First-principles data

Ti<sub>2</sub>PdTe<sub>3</sub>Se<sub>3</sub> (No. 146) by r²SCAN+rVV10 → lowest Γ-point phonon frequency excluding acoustic modes (imaginary reported as negative) 42.96 cm^-1
Ta<sub>4</sub>TiVN<sub>6</sub> (No. 174) by LDA → mean density of states in a window of roughly ±0.4 eV centred on E<sub>F</sub> 0.170 states/eV per atom
Ti<sub>3</sub>Co<sub>2</sub>PtGe<sub>3</sub> (No. 155) by SCAN+rVV10 → magnetization M 0.26 μ_B/atom
PbHg4S4Se (R3m) by r2SCAN (remark: doubtful: the gap is so narrow that the bands may be inverted) → orientationally averaged effective hole mass (harmonic average) 0.165 m0
Li<sub>2</sub>CS<sub>3</sub> (No. 11) by HSE06+D3(BJ) → atomic volume 18.4 Å³/atom
Cu<sub>2</sub>CdSiSSe<sub>3</sub> (No. 8), uniaxially strained by -0.8% along [100] by PBE0 → lowest Γ-point phonon frequency excluding acoustic modes (imaginary reported as negative) 52.24 cm^-1
BaMg<sub>4</sub>Ge<sub>2</sub>Si (No. 123) by PET-MAD-S 1.6 (machine-learned potential) → C44 43.29 GPa, isotropic Poisson ratio (VRH) 0.186, longitudinal sound velocity v<sub>l</sub> (polycrystalline) 5.358 km/s, transverse acoustic velocity v<sub>T</sub> in polycrystalline form 3.328 km/s, Debye temperature Θ<sub>D</sub> from the average sound velocity 382.6 K
Rb<sub>3</sub>NbO<sub>4</sub> (No. 139) by PBEsol → calculated density 4.781 g/cm^3, mean nearest-neighbour (NN) spacing 2.286 Å, lattice parameter a 4.861 Å, unit-cell parameter c 12.15 Å, average of the 6 shortest interatomic distances from the Rb site 2.796 Å
Ti<sub>3</sub>WRu<sub>2</sub> (No. 123) by r²SCAN+SOC → calculated band gap 0.00 eV
HfZrN<sub>2</sub>Se (No. 12) by SOGGA11 → atomic volume 14.9 Å³/atom
MgAgAsO<sub>4</sub> (No. 63) by r²SCAN+D3(BJ) (remark: doubtful) → orientationally averaged effective hole mass (harmonic average) 2.413 m0
Sc<sub>3</sub>Ga<sub>2</sub>N<sub>5</sub> (No. 12) by HISS → calculated band gap 2.83 eV